* InZn (space group Fd3̄m): TM density of states within about 0.2 eV of the Fermi energy 0.358 states/eV per atom